First-principles data

* Y8C3N (R-3m), Hf substituting for Y (next to 2 C and 1 N), 3.12% Hf: r2SCAN+SOC density of states within about 0.4 eV of the Fermi level 0.698 states/eV per atom
* TiMo6CrN8 (P-1): PBEsol (remark: doubtful: it relaxed to a cell whose proportions differ from the given one's by over 8%) density of states within about 0.4 eV of the Fermi level 0.420 states/eV per atom
* CuAu-type IrNb: PBEsol density of states within about 0.4 eV of the Fermi level 0.816 states/eV per atom
* In3PSb2 (P-3m1), neutral In interstitial, 24-atom cell: HSE06 density of states within about 0.4 eV of the Fermi level 0.356 states/eV per atom
* Al<sub>5</sub>Mg<sub>7</sub>Sr (#8), neutral Al<sub>Mg</sub> defect (next to 4 Al, 9 Mg and 1 Sr), 26-atom supercell: PBEsol density of states within about 0.4 eV of the Fermi level 0.403 states/eV per atom
* Ga<sub>2</sub>Pt<sub>2</sub>SrY (#12), neutral V<sub>Sr</sub> defect, 24-atom supercell: OFR2 density of states within about 0.4 eV of the Fermi level 0.591 states/eV per atom
* CCuNb<sub>2</sub> (#194), neutral V<sub>Cu</sub> defect, 32-atom supercell: HSE06 density of states within about 0.4 eV of the Fermi level 0.497 states/eV per atom
* Ta2W2SSe7 (P3m1), neutral Se-on-Ta antisite (site 2 of 2), 36-atom cell: r2SCAN+D3(BJ) density of states within about 0.4 eV of the Fermi level 0.235 states/eV per atom
* CdIr<sub>4</sub>Mo<sub>11</sub> (#71), near configuration: HSE06 density of states within about 0.4 eV of the Fermi level 0.777 states/eV per atom
* V5Al (C2/m), Nb substituting for V (site 1 of 3), 1 in 20: HSE06 density of states within about 0.4 eV of the Fermi level 0.610 states/eV per atom
* Co<sub>7</sub>Ge<sub>6</sub>Ti<sub>4</sub> (#229): r²SCAN density of states within about 0.4 eV of the Fermi level 0.736 states/eV per atom
* Cl<sub>6</sub>NbRb<sub>2</sub> (#225): rVV10 density of states within about 0.4 eV of the Fermi level 0.795 states/eV per atom
* Rh<sub>3</sub>Sn (#194), neutral Rh<sub>Sn</sub> defect, 24-atom supercell: PBEsol density of states within about 0.4 eV of the Fermi level 1.037 states/eV per atom
* InSr<sub>2</sub> (#139), neutral In<sub>Sr</sub> defect, 27-atom supercell: AM05 density of states within about 0.4 eV of the Fermi level 0.743 states/eV per atom
* NbRu3Ni2Al4 (Amm2), neutral Al vacancy (next to 6 Al, 2 Ni and 6 Ru), 40-atom cell: PBEsol density of states within about 0.4 eV of the Fermi level 0.454 states/eV per atom
* Ag<sub>3</sub>In (#12), Ga<sub>In</sub> defect, substituted fraction x = 1/8: r²SCAN density of states within about 0.4 eV of the Fermi level 0.300 states/eV per atom
* Mo<sub>2</sub>Nb<sub>2</sub>P<sub>7</sub>Ta<sub>3</sub> (#156): r2SCAN+SOC density of states within about 0.4 eV of the Fermi level 0.325 states/eV per atom
* ordered Ta<sub>0.5</sub>Nb<sub>0.5</sub>W<sub>0.5</sub>Mo<sub>0.5</sub> (#216), neutral V<sub>Ta</sub> defect, 32-atom supercell: r²SCAN density of states within about 0.4 eV of the Fermi level 0.734 states/eV per atom
* Au<sub>3</sub>Ca<sub>2</sub>Ga<sub>4</sub>In (#115): HSE06 density of states within about 0.4 eV of the Fermi level 0.360 states/eV per atom
* Ir2Rh (P4/mmm): PBEsol density of states within about 0.4 eV of the Fermi level 1.040 states/eV per atom
* epsilon-FeSi-type NiSi, Au<sub>Si</sub> defect, substituted fraction x = 1/16: r2SCAN+SOC density of states within about 0.4 eV of the Fermi level 0.301 states/eV per atom
* ordered Sn<sub>0.6</sub>Ge<sub>0.4</sub>Se<sub>2</sub> (#164), In<sub>Sn</sub> defect (site 2 of 2), substituted fraction x = 1/9: HSE06 density of states within about 0.4 eV of the Fermi level 0.271 states/eV per atom
* Al<sub>3</sub>PdZr<sub>2</sub> (#166): r²SCAN density of states within about 0.4 eV of the Fermi level 0.804 states/eV per atom
* C<sub>6</sub>Ga<sub>4</sub>In<sub>3</sub>Tl (#6): PBEsol density of states within about 0.4 eV of the Fermi level 0.088 states/eV per atom
* AgAu<sub>7</sub>In<sub>6</sub>Sn<sub>2</sub> (#25): HSEsol density of states within about 0.4 eV of the Fermi level 0.288 states/eV per atom
* Ti₄GeC₂S (Amm2, orthorhombic): LDA density of states within about 0.4 eV of the Fermi level 0.381 states/eV per atom
* Cu<sub>2</sub>O<sub>3</sub>Sr (#59): HSE03 density of states within about 0.4 eV of the Fermi level 0.249 states/eV per atom
* MoNbSe<sub>4</sub> (#51): PBEsol density of states within about 0.4 eV of the Fermi level 0.568 states/eV per atom
* Mg3La3AuIn2 (P31m), neutral In vacancy, 27-atom cell: PBEsol density of states within about 0.4 eV of the Fermi level 0.839 states/eV per atom
* In<sub>2</sub>YZn (#123), neutral Y<sub>In</sub> defect, 32-atom supercell: r²SCAN density of states within about 0.4 eV of the Fermi level 0.402 states/eV per atom
* HfMn5O6 (P-6): LDA (remark: not the ground state) density of states within about 0.4 eV of the Fermi level 0.774 states/eV per atom, spin polarisation near the Fermi level 5.77 %, largest spin moment on one atom 4.266 μB
* N<sub>3</sub>Nb<sub>2</sub>Zr (#155): vdW-DF-cx density of states within about 0.4 eV of the Fermi level 0.343 states/eV per atom